Calculated properties

Calculations on S trapped at a vacancy in W in Pm-3n (the lowest of the inequivalent W sites, S next to 8 W) with r²SCAN yield a lowest of the three local vibrational mode energies of S (host atoms fixed) of 26 meV, a second-lowest of the three local vibrational mode energies of S (host atoms fixed) of 33 meV and a highest of the three localised-mode energies of sulfur (frozen host) of 42 meV.